Calculated properties

| crystal | space group | functional | remark | heat of formation [eV/atom] |
|---|---|---|---|---|
| Cd2Hg3S2Se3 | Cm | DFT-PBEsol | - | -0.3 |
| CuAgCd4Ga2Se8 | Pm | TM | doubtful: it includes the strain energy of another functional's geometry | -0.4 |
| BaSrMgAs2 | Cmc21 | DFT-PBEsol | - | -1.1 |
| Cd3PbS4 | Pm-3m | DFT-r2SCAN | doubtful: it includes the strain energy of another functional's geometry | -0.7 |
| Hg5Se2Te3 | Imm2 | optB88-vdW | doubtful: it includes the strain energy of another functional's geometry | -0.2 |
| AlGe2Sb | I-42d | DFT-PBEsol | - | 0.1 |
| IrCo2Al4 | Cmmm | DFT-r2SCAN | - | -0.6 |
| Ti3V2Mo | Cmmm | DFT-HSE06 | not the ground state; doubtful | 0.1 |
| FeOs2RuAl8 | Pm | r²SCAN+rVV10 | doubtful: it includes the strain energy of another functional's geometry | -0.5 |
| Na3LiC4N4 | Pm | DFT-PBEsol | - | -0.1 |
| quaternary Heusler CrFeCoGe | F-43m | DFT-r2SCAN | doubtful: it includes the strain energy of another functional's geometry | 0.0 |
| Fe3Co5Pd2 | P3m1 | DFT-HSE06 | - | -0.1 |
| Hf2Ti3CN4 | I4mm | PET-OMat-S (machine-learned potential) | - | -1.6 |
| CuInO3 | R3m | MACE-MPA-0 (machine-learned potential) | - | -1.1 |
| Mo2Rh2Pt5 | C2/m | DFT-r2SCAN | - | -0.3 |
| orthorhombic CaGe2O5 | - | N12 | doubtful: it includes the strain energy of another functional's geometry | -2.1 |